DFT results

Within HISS, O replacing N near the interface between an Al₂O₃ overlayer and GaN(0001) (1.1 Å into the GaN from interface 2, the N face, (000-1), of GaN against Al2O3, at a site bonded to 1 Al + 3 Ga) (remark: one site in one model; one charge is only metastable; the same calculation in HSE06 missed its lab check) is found to have a (+1/-1) charge transition level above the VBM of GaN of 4.51 eV.
Within HSE, an N vacancy in the near-interface region of SiO₂ on polar-face GaN (5.9 Å into the GaN from interface 2, the N face, (000-1), of GaN against SiO2) (remark: one site in one model; a metastable level; this method missed its lab check) is found to have a (+2/+1) charge transition level above the VBM of GaN of 0.40 eV.
nitrogen vacancy (V_N) in the vicinity of the Al₂SiO₅/GaN(0001) interface (1.5 Å into the GaN from interface 1, the Ga face, (0001), of GaN against Al2SiO5, at a site bonded to 4 Ga) was studied in HSE (remark: one site in one model; a metastable level; this method missed its lab check), where its (0/-1) charge transition level above the VBM of GaN equals 2.76 eV, its E_CBM(GaN) − ε(0/-1) equals 0.45 eV, its thermodynamic charge-state transition energy (0/-1) measured from the valence band top of amorphous Al₂SiO₅ equals 3.55 eV and its thermodynamic transition level (0/-1), energy below the conduction band minimum of amorphous Al₂SiO₅ equals 2.17 eV.